Computed values

- amorphous Mo72N18O10, melt-quenched, atoms at rest: r2SCAN + Kubo-Greenwood on PBEsol geometries (remark: this method missed its lab check on glasses; a learned potential made the glass) residual resistivity 156 μΩ cm
- Re(CO)5Br in the solid state, molecular solid crystallizing in Pnma with 4 formula units in the primitive cell: rev-vdW-DF2 density 3.259 g/cm³, shortest lattice constant 6.130 Å, middle lattice constant 11.452 Å, longest lattice constant 11.791 Å, lowest optical phonon wavenumber at Γ 26 cm-1
- Si–N bond cleavage in Si(CH3)3-NHSiH3 (a cluster model of SiCN) by H3PO4 in aqueous solution, microsolvated by 3 additional H2O, c(etchant) = 1 mol/L, direct path without an adduct: ωB97M-V/SMD//B3LYP-D4 (remark: this method missed its lab check; the change with temperature is unreliable; ωB97M-V's Si-N barriers are far below those from measured etch rates) Gibbs energy barrier at 80 °C (largest rise from the reactants or any minimum reached first) 57.5 kJ/mol, log10 of the Eyring rate per bond in s⁻¹ (80 °C, 1 mol/L of etchant) 4.4, Gibbs energy barrier at 160 °C (largest rise from the reactants or any minimum reached first) 74.0 kJ/mol, log10 of the Eyring rate per bond in s⁻¹ (160 °C, 1 mol/L of etchant) 4.0
- the reaction NH3* + O* → NH2* + OH* on Ru(10-15): rev-vdW-DF2 N-H distance in the transition state (breaking bond) 1.45 Å, H-O distance in the transition state (forming bond) 1.12 Å, magnitude of the transition state's imaginary frequency (rigid slab) 604 cm-1, net Bader charge on the adsorbate in the transition state -0.72 e, zero-point correction to the forward barrier -0.15 eV
- SiBr2(CH3)2 on the (110) surface of molybdenum: rev-vdW-DF2 zero-point energy change on adsorption -0.01 eV, net Bader charge on the adsorbate -0.07 e, work function change on adsorption (one adsorbate per 1.12 nm²) -1.41 eV, highest harmonic wavenumber of the adsorbate 3039 cm-1
- amorphous Ga-Zn oxide (Ga:Zn = 1:2), O atom (bonded to 1 Ga and 2 Zn; 4.00 Å from the defect) at an O vacancy holding one H (charge +1; as H on metal; the missing O was bonded to 4 Zn; nearest metals Zn at 1.8 Å, Zn at 2.0 Å, Zn at 2.5 Å, Zn at 3.0 Å and Ga at 3.0 Å): LAK on r2SCAN geometries (remark: such values missed their lab check; a learned potential made the glass) quadrupole coupling C_Q of ¹⁷O 4.69 MHz
- non-crystalline Al2O3 with 7.2 surface OH groups per square nanometer, reaction O-H* + TiCl4 → O-TiCl3* + HCl, supercell area of 1.11 nm²: optB88-vdW//r2SCAN+rVV10 (remark: not checked against measurements; one patch of a glass that a learned potential made; other bonds change too; the slab has a lower form) reaction energy (from the separated reactants to the adsorbed products) -1.33 eV, reaction energy (from the separated reactants to the separated products) -0.86 eV, desorption energy of the gaseous product 0.47 eV
- Co(CO)2(NO)(OH2) → Co(CO)2(NO) + H2O (gas phase): PBE0-D3(BJ)//ωB97X-D3(BJ) (remark: not checked against measurements) bond dissociation energy at 0 K 0.52 eV
- amorphous Ga-Zn-O with Ga:Zn = 1:5, Zn atom (with a share of the trapped electrons; neighbours O at 1.88 and 2.07 Å; nearest metal Zn at 2.54 Å; 4.51 Å from the defect) at interstitial H (charge -1; as a hydroxyl; nearest metals Zn at 2.4 Å, Zn at 2.4 Å, Zn at 2.6 Å, Zn at 2.6 Å and Zn at 3.3 Å): LAK on r2SCAN geometries (remark: such values missed their lab check; a learned potential made the glass; it may ionize in a larger cell; metals trap two of the electrons, and in HSE06 such forms are almost never as stable as charge +1; includes a lasting rearrangement of the glass; the sign means little, as η is near 1) quadrupole coupling C_Q of ⁶⁷Zn 39.6 MHz, field-gradient asymmetry η 0.88
- freestanding (100) film of orthorhombic TiO2 (brookite, space group Pbca) with a thickness of 6 cation layers, Miller indices referred to a 9.2 × 5.4 × 5.1 Å cell, NH substituted for O, 1 per 28 Å² surface cell on each side: r2SCAN+rVV10 (remark: not checked against measurements) mean bond length of NH bound to 2 cations (at the surface) 1.92 Å, mean Bader charge of NH bound to 2 cations (at the surface) -0.95 e, mean bond length of O bound to 2 cations (at the surface) 1.84 Å, mean Bader charge of O bound to 2 cations (at the surface) -1.09 e, mean bond length of O bound to 3 cations (at the surface) 1.94 Å, mean Bader charge of O bound to 3 cations (at the surface) -1.17 e
- polycrystalline fcc silver wire with 1 nm of insulating liner, trench twice as deep as wide, 295 K, diffuse walls, grain length three times the conductor's width: PBEsol + a Boltzmann-Landauer line model (remark: not checked against measurements; some of the line model's inputs missed their lab checks; the grain boundaries' resistance may not be converged; the grain boundaries' resistance may depend on the cell) resistance per length (12 nm wide trench) 348 Ω/μm
- N on O's site in amorphous InGaZnO4 (cooled at 270 K/ps), at an O site originally bonded to Ga at 1.82 Å, In at 2.13 Å, In at 2.18 Å: r2SCAN (remark: a learned potential made the glass; not checked against measurements, and a related check on crystals missed; one site in one model) reaction energy of filling the O vacancy (negative if favourable) (from ½N2, charge 0 when empty and -1 when filled, Fermi level at the conduction band minimum) 0.84 eV, reaction energy of filling the O vacancy (negative if favourable) (from ½N2, charge +2 when empty and -1 when filled, Fermi level at the conduction band minimum) 1.02 eV